Calculated properties

Formula	Space group	System	Method	Remark	Result
4H-SiC	P63mc	interstitial Au atom, spin state with total moment 1 μB for defect charge +2 and 0 μB for defect charge +1, metastable form of the defect at charge +1	r²SCAN	-	mass-weighted atomic displacement between the relaxed +2 and +1 charge states 1.36 amu^½ Å; max. atomic displacement, +2/+1 0.10 Å
amorphous In-Ga-Zn oxide (In:Ga:Zn = 2:1:1)	-	O atom (bonded to 3 In and 1 Zn; 3.06 Å from the defect) at an O vacancy (charge +2; the missing O was bonded to 2 In and 2 Ga; nearest metals In at 2.2 Å, In at 2.5 Å, Ga at 2.5 Å, Ga at 2.6 Å and In at 3.0 Å)	HSE06 on r²SCAN geometries	such values missed their lab check; a learned potential made the glass; includes a lasting rearrangement of the glass	C_Q(¹⁷O) 2.73 MHz
gas-phase dissociation AlCl2(OEt) → AlCl2 + OEt	-	-	CCSD(T)//ωB97X-D3(BJ)	not checked against measurements; a structure keeps a stray imaginary mode	dissociation energy at 0 K 4.93 eV
InGaZnO4 (R3m) with Ta on 25% of the Ga sites (3.1×10²¹ cm⁻³)	-	crystal with Ga and Zn in separate layers, periodic array of neutral dopants, at the undoped r2SCAN lattice, no spin-orbit coupling	TASK on r²SCAN geometries	the same calculation in HSE06 missed its lab check	calculated host band gap change from the same number of free electrons alone (jellium countercharge, no dopant atoms) -0.074 eV; increase in the absorption threshold energy on adding the same number of electrons to the undoped host in jellium 1.866 eV; optical effective mass of the undoped host with the same number of electrons added in a jellium background 0.649 m₀; Drude plasma frequency of the pristine host with the same electron concentration and a uniform compensating background 2.55 eV
rock salt AlN with In on 25% of the cation sites	-	stress-free, one quasi-random Al36In12N48 cell	HSE06 on r²SCAN+rVV10 geometries	not checked against measurements	valence band offset relative to the wurtzite phase (anion-aligned) 0.21 eV; shift of the conduction band minimum from its wurtzite-phase value, referenced to the anions 1.27 eV
amorphous InGaZnO4 of low density (5.24 g/cm³)	-	Ga atom (with a share of the trapped electrons; neighbours O at 1.85, 1.96 and 2.06 Å; nearest metal Zn at 2.41 Å; 1.71 Å from the defect) at an O vacancy (charge 0; the missing O was bonded to 2 Ga and 1 Zn; nearest metals Ga at 1.7 Å, Ga at 1.8 Å, Zn at 1.9 Å, Zn at 2.9 Å and Zn at 3.6 Å)	LAK on r²SCAN geometries	such values missed their lab check; a learned potential made the glass	C_Q(⁷¹Ga) -34.2 MHz; asymmetry parameter η of the electric field gradient tensor 0.56
gas-phase ion-pair formation e⁻ + FeCp(SiH3)(CO)2 → FeCp(SiH3)(CO)⁻ + CO⁺ + e⁻	-	-	r²SCAN-D4//ωB97X-D3(BJ)	not checked against measurements; the double hybrid and the other functionals disagree	thermochemical threshold Eth(0 K) 14.38 eV
Cu	Fm-3m	free-standing (100) nanofilm (thickness 1.07 nm), 6 layers of atoms, upper face decorated with ordered oxygen adatoms (7.8 nm⁻²), J ∥ [011], T = 300 K, decomposed by projected weight in spheres around the atoms	r²SCAN	-	layer-resolved ballistic conductance fraction (layer 6 from the top) 15.7 %
HfO2 in the amorphous state	-	reaction Hf-O + NH3 → Hf-NH2 + H-O of one molecule with one Hf-O bond, for cleavage of one 1.92 Å bond chosen for its low transition- and final-state energies, with attack on Hf bound to 7 O and the leaving O bridging 2 Hf at 113°	r²SCAN+rVV10	barely checked against measurements; a learned potential made the glass; other bonds change too; probably about 0.2 eV too low, to judge by coupled cluster on molecules; the search is unsure in glasses with a metal; the attacked bond doesn't fully break	reaction barrier measured from the free molecule and the empty glass 0.02 eV
cubic rocksalt (B1) AlN with 66.7% gallium substitution on the cation sublattice	-	fully relaxed, single Ga32Al16N48 SQS	PBEsol	the same calculation in r2SCAN+rVV10 missed its lab check	ΔE vs. wurtzite (B4) 678.8 meV per formula unit
amorphous Al2O3 surface with an OH density of 7.2 nm⁻²	-	reaction SiMe2Cl2 → SiMe2Cl* + Cl* (SiMe2Cl2 = dichlorodimethylsilane), lateral cell area: 1.11 nm²	r²SCAN+rVV10	one patch of a glass that a learned potential made; the slab has a lower form	dTS(Si–O) of the bond formed in the reaction 1.96 Å; dTS(Cl–Al) of the bond formed in the reaction 2.54 Å; Si–Cl separation at the saddle point for the bond that breaks 2.36 Å; lower bound on the magnitude of the imaginary vibrational frequency at the transition state 68 cm^-1
amorphous phase of In-Ga-Zn-O with 1:1:2 cation stoichiometry	-	O atom (bonded to 3 In and 1 Zn at 2.02 to 2.17 Å), pristine structure from quench run 2	r²SCAN with semicore states	such values missed their lab check; a learned potential made the glass	C_Q(¹⁷O) -1.01 MHz
gas-phase reaction Si(CH3)3(OC(CH3)(CHC(CH3)(O))) → Si(CH3)3(OH) + CH3C(O)CHCCH2	-	-	CCSD(T)//PBE0-D3(BJ)	the same calculation in ωB97M-V missed its lab check on main-group barriers	transition-state enthalpy relative to reactants at 298 K, one step 310.6 kJ mol⁻¹
gas-phase dissociation SnMe2(OH)⁻ → SnMe(OH)⁻ + CH3	-	-	ωB97M-V//ωB97X-D3(BJ)	not checked against measurements	fragmentation energy at 0 K 2.55 eV
gas-phase dissociative ionization e⁻ + 4-MeOC6H4NH2 → C6H6NO⁺ (SMILES Nc1ccc([O])cc1) + CH3 + 2 e⁻	-	parent molecule: 4-methoxyaniline	B2GP-PLYP-D3(BJ)//ωB97X-D3(BJ)	this method's mean absolute error is over its lab check's limit	thermochemical threshold Eth(0 K) 9.38 eV
amorphous phase of In-Ga-Zn-O with 1:3:6 cation stoichiometry	-	Ga atom (bonded to 4 O; 3.27 Å from the defect) at an O vacancy (charge 0; the missing O was bonded to 1 In and 2 Zn; nearest metals Zn at 1.6 Å, Zn at 1.7 Å, In at 1.9 Å, Zn at 3.0 Å and Zn at 3.0 Å)	LAK on r²SCAN geometries	such values missed their lab check; a learned potential made the glass	C_Q(⁷¹Ga) 8.6 MHz
gaseous TeF3	-	name: tellurium trifluoride	ωB97X-D3(BJ)	-	Hirshfeld charge of the tellurium atom 0.72 e; least positive fluorine partial atomic charge (Hirshfeld) -0.27 e; maximum F partial atomic charge (Hirshfeld) -0.18 e; Hirshfeld spin density on Te 0.80; lowest Hirshfeld atomic spin density among the F atoms 0.06; maximum Hirshfeld Nα − Nβ on one F atom 0.07
adsorbed N2O on Ru(0001) with preadsorbed CO at 7.9 per nm²	-	simulation cell of 1.02 nm² in the surface plane	r²SCAN+rVV10//rev-vdW-DF2	the same calculation in rev-vdW-DF2 missed its lab check on clean surfaces	adsorption energy, with more negative values meaning stronger binding -1.08 eV
OH* → H* + O* on Si-terminated TiSi2(111) in the C54 structure	-	-	rev-vdW-DF2	not checked against measurements	reaction energy relative to isolated adsorbed species, without coadsorbate interactions -0.53 eV
amorphous SrTiO3	-	reaction Ti-O + H2O → Ti-OH + H-O of one molecule with one Ti-O bond, at one 1.76 Å bond picked for a low transition state, with the attacked Ti bonded to 5 O, and the leaving O to 1 Ti and 2 Sr at angles of 96° and 141° to the bond	r²SCAN on r²SCAN+rVV10 geometries	barely checked against measurements; a learned potential made the glass; other bonds change too; probably about 0.2 eV too low, to judge by coupled cluster on molecules; the search is unsure in glasses with a metal; includes the molecule's move from another atom, where it may react more easily; the attacked bond doesn't fully break	ETS − E(lowest state of the molecule beside the bond) 0.14 eV
Si(NH2)2F-NHSiH3 + H2O reaction in aqueous solution (H2PO4⁻-assisted Si–N cleavage, silicon nitride cluster model)	-	associative attack at 1 molar etchant, with 3 more water molecules included explicitly	ωB97M-V/SMD//B3LYP-D4	this method missed its lab check; ωB97M-V's Si-N barriers are far below those from measured etch rates	gas-phase electronic contribution to ΔG‡ at 25 °C -64.1 kJ mol⁻¹; solvation contribution to the Gibbs free energy of activation (implicit solvent, 25 °C) 35.4 kJ mol⁻¹; ZPE correction to the activation free energy at 25 °C 11.1 kJ mol⁻¹; thermal enthalpy part of the Gibbs energy barrier at 25 °C -2.1 kJ mol⁻¹; entropic contribution (−TΔS‡) to the Gibbs free energy of activation at 25 °C 57.6 kJ mol⁻¹
reaction Ru(CO)4* → Ru(CO)3* + CO* on Al-terminated RuAl(100) precovered with 3.7 C2H5 per nm²	-	simulation cell of 1.07 nm² in the surface plane	rev-vdW-DF2	this method missed its lab check on clean surfaces' barriers; it may split as it lands; the layer rearranges into a higher form than its reference, and a lower one may exist	energy barrier for the surface reaction from the adsorbed initial state 0.08 eV
TaC	Fm-3m	vacancy-assisted Ru migration, replacing carbon, with a carbon-site vacancy as its partner	optB86b-vdW on r²SCAN geometries	the same calculation in r2SCAN missed its lab check	activation energy of diffusion at a fixed vacancy concentration 2.61 eV
an O vacancy with added 2 H near the interface of orthorhombic Hf0.5Zr0.5O2(100) on amorphous SiO2	-	0.7 Å into the orthorhombic Hf0.5Zr0.5O2 from interface 1	HSE06	one site in one model; not checked against measurements	Eb relative to 2 free H atoms (positive if bound), at fixed charge q = +2 5.17 eV; Eb relative to 2 free H atoms (positive if bound), at fixed charge q = +1 4.58 eV; Eb relative to 2 free H atoms (positive if bound), at fixed charge q = 0 5.84 eV; binding energy (positive if bound) relative to 2 free H atoms (Fermi level at mid-gap of orthorhombic Hf0.5Zr0.5O2) 5.17 eV; binding energy (positive if bound) relative to 2 free H atoms (Fermi level at the CBM of orthorhombic Hf0.5Zr0.5O2) 5.84 eV
gas-phase reaction Cu(hfac)2(OH2) → Cu(hfac)2 + H2O	-	hfac: hexafluoroacetylacetonato	PBE0-D3(BJ)	-	R(Cu-O_LG) in the reactant, LG = leaving group 2.363 Å; sum of Wiberg-Mayer bond orders to the leaving ligand 0.08; compliance-based force constant of the bond that breaks 24 N/m; Q_Bader(L), L = leaving ligand, reactant geometry 0.03 e; vertical bond dissociation energy, electronic energy only 42 kJ mol⁻¹
the reaction Ru(Cp)* → Ru* + (Cp)* on Ru/Si-terminated CsCl-type RuSi(110)	-	-	harmonic transition-state theory on rev-vdW-DF2	this method missed its lab check on barriers	lg(k_fwd/s⁻¹) at 200 °C -7.3; lg(k_fwd/s⁻¹) at 300 °C -3.8; lg(k_fwd/s⁻¹) at 400 °C -1.4; log10(k_rev/s⁻¹) at 300 °C, per site at unit coverages 11.1
bond-switching model of amorphous SiO2 at normal density	-	one CH4 molecule, at the migration bottleneck of one glass model, inside a ring with 7 Si and 7 O members, centred 2.29 Å from the nearest atom before gas insertion, tightest contact 2.18 Å from guest H to host O	rev-vdW-DF2 on r²SCAN+rVV10 geometries	not checked against measurements; the glass is a bond-switching model	energy barrier for permeation from the gas phase to the highest saddle point on the most favourable path through the glass 1.36 eV; overall diffusion barrier along the optimal minimum-energy path (MEP) through the glass, referenced to the lowest-energy site 1.67 eV
gas-phase dissociation TaCl5(thf) → TaCl4(thf) + Cl	-	thf: tetrahydrofuran	ωB97M-V//ωB97X-D3(BJ)	not checked against measurements	dissociation energy at 0 K 3.57 eV
anatase TiO2 with 1 Mg for Ti and 2 Sb for Ti in 8 formula units	-	lowest arrangement found, stress-free, space group P2, the ideal anatase cell's axes a ≤ b	LDA	the same calculation in r2SCAN+rVV10 missed its lab check	soft TO mode frequency for E ∥ a 139 cm^-1; soft-mode frequency along the b axis 139 cm^-1; ω_soft (E ∥ c) 311 cm^-1; soft-mode dielectric strength normalised to the sum over all polar phonons (E ∥ a) 0.11; soft-mode fraction of the ionic dielectric constant along b 0.11; soft-mode share of the c-axis lattice permittivity 0.18
amorphous phase of In-Ga-Zn-O with 2:2:1 cation stoichiometry	-	In atom (bonded to 5 O; 2.48 Å from the defect) at interstitial H (charge -1; as a hydroxyl; nearest metals In at 2.5 Å, Zn at 2.5 Å, In at 2.9 Å, Zn at 3.0 Å and In at 3.2 Å)	r²SCAN	not checked against measurements; a learned potential made the glass; metals trap two of the electrons, and in HSE06 such forms are almost never as stable as charge +1; includes a lasting rearrangement of the glass; without the cell's charged background, about 0.2 eV higher per unit of positive charge; with the core hole its sign may differ	initial-state ΔBE(In 1s) vs. the In mean in the defect-free film 0.35 eV; initial-state ΔBE(In 1s) vs. the same atom without the defect -0.05 eV
Mn substituting for Ni at the Σ5 (310)[001] symmetric tilt grain boundary in CsCl-type NiAl	-	one solute atom per 0.78 nm²	r²SCAN	not checked against measurements; the host has moments that may be an artifact	Rice-Wang change in cleavage work per impurity atom (negative when embrittling), impurity at its minimum-energy site on either cleaved surface -0.69 eV; areal change in separation energy caused by the solute, for the most favorable site on either fracture surface -0.14 J/m²; free surface segregation energy E_seg (bulk NiAl substitutional reference, solute in its lowest-energy site on either fracture surface, exothermic negative) -1.39 eV
Si0.5Ge0.5(100)-(2×1):Cl (1 Cl per dimer atom)	-	reaction SiH3Me → SiH2Me* + H* (SiH3Me = methylsilane), lateral cell area: 1.22 nm²	HSE06-D3(BJ)//r²SCAN+rVV10	r2SCAN+rVV10 missed its lab check on barriers; one random arrangement of the alloy	activation barrier from the adsorbed state 1.73 eV; ETS − E(separated reactants) 1.50 eV